DFT results

HSE06 gives an Ag atom occupying a Pd lattice site (AgPd) (5-fold site) in Sr3Pd4Sn7 (space group P-1, triclinic) (1 out of 8) (remark: doubtful: it includes the strain energy of another functional's geometry) a substitution energy of 1.35 eV.
HSE06 predicts that the (10-10) face of Sc2Mn3Ge (space group P63/mmc, hexagonal) (12.7 Å slab) has a calculated band gap of 0.00 eV.
MACE-MPA-0 (machine-learned potential) predicts that Sn3SiSeO7 (space group C2, monoclinic) has a highest zone-centre vibration of the computed cell of 759.1 cm⁻¹.
r2SCAN predicts that a Re atom occupying a Mn lattice site (ReMn) in MnAg3Se4 (space group I-42m, tetragonal) (1 out of 4) has a density of states within about 0.4 eV of the Fermi level of 0.452 states/eV per atom, a spin polarisation near the Fermi level of 45.74 %, a net spin moment of the cell of 8.129 μB and a largest spin moment on one atom of 3.748 μB.
PBEsol gives the (11-20) face of CaPtAs (space group P-6m2, hexagonal) (6.3 Å slab) a surface energy of 1.11 J/m2.
PBEsol gives the (100) surface of Tl2HgSnTe4 (space group I-42m) (8.4 Å film) an ionization energy of 5.21 eV.
r2SCAN+rVV10 gives a Ni atom occupying a Ge lattice site (NiGe) in chalcopyrite CdGeP2 (1 out of 8) a substitution energy of 1.32 eV.
LDA predicts that a neutral Y-on-Ca antisite (next to 3 Ca, 12 Ni and 1 Y) in Ca3YNi8 (space group Cm) (36-atom cell, from the pure elements) (remark: doubtful: it includes the strain energy of another functional's geometry) has a defect formation energy of -0.89 eV.
TM gives Zr substituting for Ta in 2H-TaSe2 (space group P63/mmc) (1 in 8) (remark: doubtful: it includes the strain energy of another functional's geometry) a substitution energy of -0.92 eV.
HSE06 gives W substituting for Fe in LiLa2FeO6 (space group R-3) (1 in 4) (remark: not the ground state; doubtful: the run may have ended in a false, metastable or unconverged electronic or spin state) a calculated widest gap near the Fermi level of 1.598 eV, a calculated gap between filled and empty levels of 0.541 eV, a net spin moment of the cell of 8 μB and a largest spin moment on one atom of 2.516 μB.
PBEsol predicts that In4AlP2As3 (space group Cm, monoclinic) has an energy of formation of -0.25 eV/atom.
r2SCAN predicts that a neutral vacant Ge site (VGe) (site 3 of 5) in SnGe3 (space group C2, monoclinic) (Sn-rich case, periodic cell with 36 atoms) has a defect formation energy of 2.36 eV.
MACE-MPA-0 (machine-learned potential) predicts that Ta2Mo3 (space group P4/mmm) has a bulk modulus of 285 GPa.
PBEsol gives a Bi atom occupying a Sn lattice site (BiSn) in La4Ag3Sn (space group I4/mmm, tetragonal) (1 out of 4) a substitution energy of -0.14 eV.
HSE06 gives the (110) face of HfAlC2 (space group P4/mmm, tetragonal) (6.8 Å slab) a calculated band gap of 0.00 eV.
HSE06 predicts that the (001) face of Gd2ZrO5 (space group Cmcm, orthorhombic) (10.9 Å slab) has an ionization energy of 4.90 eV.